Calculated properties

* m-hafnium oxide, (Zr(Hf)–Cuᵢ) defect complex, charge +2, spin 1/2, about C1 symmetry, nucleus: O with 1 Cu at 1.90 Å and 3 Hf at 2.14 to 2.20 Å, 1.9 Å from the atom with the most spin, the higher in isotropic coupling's size of 2 such: DD-PBE0 on HSE06 geometries ¹⁷O hyperfine coupling (Axx + Ayy + Azz)/3 -32.0 MHz, axial component of the ¹⁷O hyperfine tensor, (A∥ − A_iso)/2 -17.0 MHz, quadrupolar coupling constant χ of oxygen-17 -3.36 MHz, net unpaired spin inside the atomic Voronoi polyhedron 0.093 electrons
* α-alumina, (Si(Al)–Zn(Al)) defect complex, charge +1, spin 1/2, about C1 symmetry, nucleus: O with 3 Al at 1.86 to 1.95 Å and 1 Zn at 2.07 Å, with the most spin: r2SCAN on HSE06 geometries (remark: in a test radical the isotropic part was over 25% off the all-electron value) ¹⁷O hyperfine coupling (Axx + Ayy + Azz)/3 -31.1 MHz, axial component of the ¹⁷O hyperfine tensor, (A∥ − A_iso)/2 -29.3 MHz